{"formula": "NH3(ads) → NH2(ads) + H(ads) on acetylacetonate-covered Rh(111) (1.9 ligands/nm²)", "case": "1.57 nm² cell, acac: acetylacetonate", "xc": "r2SCAN+rVV10//rev-vdW-DF2", "remark": "the same calculation in rev-vdW-DF2 missed its lab check on clean surfaces' barriers; the slab's lower magnetic state isn't used; the clean surface's cell may differ in width", "E_TS(covered) − E_TS(clean), both relative to the gas phase [eV]": 0.05}
{"formula": "reaction Ru(PhEt)(chd)* → Ru(cyclo[C(CHCH3)CHCHCHCHCH])(chd)* + H* on Ru(0001) precovered with 5.0 H per nm²", "case": "1.59 nm² cell, PhEt: ethylbenzene, chd: 1,3-cyclohexadiene", "xc": "RPBE//rev-vdW-DF2", "remark": "the search may have missed a lower arrangement of the layer", "E_TS(covered) − E_TS(clean), both relative to the gas phase [eV]": 0.14}
{"formula": "N2H4* dissociation to NH2NH* and H* on the PhEt-covered Mo(110) surface (1.7 PhEt/nm²)", "case": "1.75 nm² cell, PhEt: ethylbenzene", "xc": "r2SCAN+rVV10//rev-vdW-DF2", "remark": "the same calculation in rev-vdW-DF2 missed its lab check on clean surfaces' barriers; the search may have missed a lower arrangement of the layer; the clean surface's cell may differ in width", "E_TS(covered) − E_TS(clean), both relative to the gas phase [eV]": 0.36}
{"formula": "the reaction TiCpCl* → TiCl* + (Cp)* on Si-terminated C54-TiSi2(111) precovered with 8.8 Si per nm²", "case": "1.36 nm² cell", "xc": "optB88-vdW//rev-vdW-DF2", "remark": "the same calculation in rev-vdW-DF2 missed its lab check on clean surfaces' barriers; the saddle is mainly another motion than the bond's breaking; the clean surface's value is doubtful", "E_TS(covered) − E_TS(clean), both relative to the gas phase [eV]": -0.12}
{"formula": "reaction AlH3(N(CH3)3)* → AlH2(N(CH3)3)* + H* on Al/Ni-terminated NiAl(110) precovered with 2.4 acac per nm²", "case": "1.64 nm² cell, acac: acetylacetonate", "xc": "r2SCAN+rVV10//rev-vdW-DF2", "remark": "the same calculation in rev-vdW-DF2 missed its lab check on clean surfaces' barriers; the clean surface's cell may differ in width", "E_TS(covered) − E_TS(clean), both relative to the gas phase [eV]": 0.33}
{"formula": "reaction Ir(acac)3* → Ir(CH3C(O)CC(CH3)O)(acac)2* + H* on Ir(111) precovered with 23.6 B per nm²", "case": "1.61 nm² cell, acac: acetylacetonate", "xc": "rev-vdW-DF2", "remark": "this method missed its lab check on clean surfaces' barriers; the search may have missed a lower arrangement of the layer; the clean surface's cell may differ in width", "E_TS(covered) − E_TS(clean), both relative to the gas phase [eV]": 1.55}